In2PAs in P-4m2 by PET-MAD-S 1.6 (machine-learned potential) → C44 36.94 GPa, Poisson's ratio ν_H in the Hill approximation 0.305, empirically predicted hardness H_V 4.061 GPa, longitudinal wave velocity of the polycrystalline aggregate 4.317 km s⁻¹, shear sound speed (polycrystalline) 2.285 km s⁻¹, Debye temperature from elastic constants 253.3 K